Simulation summary

Q: What does r²SCAN+rVV10 give for the etch step (*N)Si(OH)3 + H2O(g) + H2O(g) → *NH + H2O(g) + Si(OH)4(g) (H2O breaking the last Si-N back bond, with a second H2O as the proton's relay; once the site has reacted with 2 H2O) on amorphous Si3N4 with 4.3 NH2 and 4.3 NH per nm² (at the Si that starts bonded to O at 1.63, O at 1.64, O at 1.64 and N at 1.71 Å, whose 1.71 Å bond breaks, 1.16 nm² cell) (remark: its edge-sharing tetrahedra may be unusually reactive; one patch of a glass that a learned potential made; one site of one small amorphous model; the surface is metastable, as it has a lower form)?
A: The new N-H bond length in the product is 1.01 Å.